DFT results

According to DFT-r2SCAN, the (001) surface of Lu2Ir2Al (space group Immm) has a work function of 2.80 eV.
At the DFT-r2SCAN level, a (100)-oriented surface of tetragonal Sc2Au2Sn (space group No. 127) shows a work function of 4.38 eV.
At the r2SCAN+rVV10 level, the (331) surface of HfCu2Zn (space group Fm-3m) shows a work function of 4.53 eV.
According to DFT-r2SCAN, a (001)-oriented surface of orthorhombic Lu2Ir2Ga (space group No. 71) has a work function of 2.79 eV.
According to DFT-r2SCAN, a (331)-oriented surface of Heusler ScAu2In has a work function of 4.34 eV.